Ta8Nb3W2 in P-1 was studied in r2SCAN, where its elastic stiffness C11 equals 298 GPa, its elastic stiffness C12 equals 161 GPa, its elastic stiffness C13 equals 169 GPa, its elastic stiffness C22 equals 305 GPa, its elastic stiffness C23 equals 163 GPa and its elastic stiffness C33 equals 296 GPa.

Cu5AgAu6 in Immm was studied in r2SCAN, where its elastic stiffness C11 equals 187 GPa, its elastic stiffness C12 equals 147 GPa, its elastic stiffness C13 equals 122 GPa, its elastic stiffness C22 equals 162 GPa, its elastic stiffness C23 equals 144 GPa and its elastic stiffness C33 equals 187 GPa.

ordered Sb$_{2}$Se$_{2.25}$S$_{0.75}$ in P-1 was studied in r2SCAN+rVV10, where its elastic stiffness C11 equals 83.3 GPa, its elastic stiffness C12 equals 23.2 GPa, its elastic stiffness C13 equals 15.6 GPa, its elastic stiffness C22 equals 41.1 GPa, its elastic stiffness C23 equals 14.3 GPa and its elastic stiffness C33 equals 29.9 GPa.

Within r2SCAN, CaAg$_{2}$GeS$_{4}$ in I222 is found to have an elastic stiffness C44 of 9.6 GPa, an elastic stiffness C55 of 9.9 GPa and an elastic stiffness C66 of 11.9 GPa.